Compound & System & Functional & Remark & P 2p3/2 core ionization energy (relative to the vacuum level of the surface with no adsorbate, calibrated using one experimental peak) [eV] \\
\hline
α-cristobalite SiO$_{2}$(101) surface with 4.9 single silanol groups per nm² & P atom (in a molecule with no bond to the surface; bonded to 4 O) of intact adsorbed PO(OMe)3, θ = 0.61 nm⁻² & r2SCAN ΔSCF on r2SCAN+rVV10 geometries & its lab check passed, but had no case like this & 140.20 \\